First-principles data

crystal, system, functional, remark, In 3d XPS binding energy shift vs. the mean over In atoms in the defect-free film [eV]
InGaZnO₄ in the amorphous phase, "In atom (neighbours O at 2.05, 2.06, 2.13 and 2.39 Å; H at 1.91 Å; nearest metal Zn at 3.17 Å; 1.86 Å from the defect) at an O vacancy holding one H (charge +1; as H on metal; the missing O was bonded to 3 In and 1 Ga; nearest metals In at 1.9 Å, In at 2.1 Å, Ga at 2.4 Å, In at 2.4 Å and Ga at 3.3 Å)", HSE06 ΔSCF on r2SCAN geometries, "not checked against measurements; a learned potential made the glass; includes a lasting rearrangement of the glass; without the cell's charged background, about 0.2 eV higher per unit of positive charge", 0.25